DFT results

* Be10Si3O16 in P-4: DFT (r2SCAN) net magnetic moment μ 0.00 Bohr magnetons per atom
* 1T-SiTe2: optB86b-vdW net magnetic moment μ 0.00 Bohr magnetons per atom
* LiNbO5Ti in I4/m: DFT (r2SCAN) net magnetic moment μ 0.00 Bohr magnetons per atom
* BeN2Si in P-4m2: r²SCAN+rVV10 net magnetic moment μ 0.00 Bohr magnetons per atom
* IOY in Imm2: r²SCAN+rVV10 net magnetic moment μ 0.00 Bohr magnetons per atom
* CuGa2 in Fm-3m: DFT (r2SCAN) net magnetic moment μ 0.00 Bohr magnetons per atom
* STe2Zn3 in P2_1: r²SCANh net magnetic moment μ 0.00 Bohr magnetons per atom
* Ta7O16(BO3) in Pm: DFT (r2SCAN) net magnetic moment μ 0.00 Bohr magnetons per atom
* ThRu4B4 in I41/acd: DFT (r2SCAN) net magnetic moment μ 0.00 Bohr magnetons per atom
* BCr3O6 in Pnma: r²SCAN+U (remark: the magnetic order is undecided) net magnetic moment μ 0.00 Bohr magnetons per atom
* Ga3VO7 in R3m: DFT (r2SCAN) net magnetic moment μ 0.00 Bohr magnetons per atom
* Co2GaGe in Fm-3m: DFT (r2SCAN) net magnetic moment μ 0.36 Bohr magnetons per atom
* YMg3Zr4 in P4mm: DFT (r2SCAN) (remark: the magnetic order is undecided) net magnetic moment μ 0.22 Bohr magnetons per atom
* Ge7MnO16 in Cmmm: hybrid DFT (HSE06) net magnetic moment μ 0.00 Bohr magnetons per atom
* Bi4GePb5SnTe13 in P1: DFT (r2SCAN) net magnetic moment μ 0.00 Bohr magnetons per atom
* Na3W2O7 in Cmc21: r²SCAN+rVV10 net magnetic moment μ 0.00 Bohr magnetons per atom
* CsNdCuTe3 in Cmcm: optB86b-vdW (remark: 4f moments left out) net magnetic moment μ 0.00 Bohr magnetons per atom
* LaRu3IrSb12 in R-3: DFT (r2SCAN) net magnetic moment μ 0.00 Bohr magnetons per atom
* CaFeLaO4 in Cmc2_1: r²SCAN+U net magnetic moment μ 0.00 Bohr magnetons per atom
* Mn5Si3-type Si3Y5: r²SCAN+rVV10 net magnetic moment μ 0.00 Bohr magnetons per atom
* BiFeO3 in Cc: r²SCAN+U net magnetic moment μ 0.00 Bohr magnetons per atom [observed: BiFeO3 (perovskite): saturation moment per atom = 0.01 μB (in a saturating field, 5 K, weak ferromagnetism of canted antiferromagnet, epitaxial film, SQUID magnetometry)]
* Au5Sb7 in P-3m1: DFT (r2SCAN) net magnetic moment μ 0.00 Bohr magnetons per atom
* As4K6Mg3S12 in I-43d: hybrid DFT (HSE06) net magnetic moment μ 0.00 Bohr magnetons per atom
* O2Sr in C2/c: r²SCAN+rVV10 net magnetic moment μ 0.00 Bohr magnetons per atom